Calculated properties

When an O vacancy holding one H (charge +1) in non-crystalline In-Zn oxide of metal composition In:Zn = 1:2 is calculated with r2SCAN (remark: not checked against measurements; a learned potential made the glass; without the cell's charged background, about 0.2 eV higher per unit of positive charge; with the core hole its sign may differ; some sites include a lasting rearrangement of the glass), the initial-state O 1s binding-energy shift (averaged over the O within 4 Å of the defect, relative to the same atoms without it, mean over 21 sites) is 0.05 eV, the initial-state O 1s binding-energy shift (averaged over the O within 4 Å of the defect, relative to the same atoms without it, lowest of 21 sites) is -0.11 eV and the initial-state O 1s binding-energy shift (averaged over the O within 4 Å of the defect, relative to the same atoms without it, highest of 21 sites) is 0.21 eV.
We ran r2SCAN on an O atom (bonded to 1 In, 1 Ga and 1 Zn; 2.72 Å from the defect) at an O vacancy holding one H (charge -1; as H on metal; the missing O was bonded to 2 In and 1 Zn; nearest metals In at 1.8 Å, In at 1.9 Å, Zn at 2.2 Å, Ga at 2.8 Å and Ga at 3.0 Å) in InGaZnO$_{4}$ in the amorphous state (remark: not checked against measurements; a learned potential made the glass; the structure isn't a minimum in HSE06; it may ionize in a larger cell; metals trap two of the electrons, and in HSE06 such forms are almost never as stable as charge +1; without the cell's charged background, about 0.2 eV higher per unit of positive charge; with the core hole its sign may differ) and found that its initial-state O 1s binding-energy shift (relative to its element's mean in the defect-free film) is -0.98 eV and its initial-state O 1s binding-energy shift (relative to the same atom without the defect) is -0.10 eV.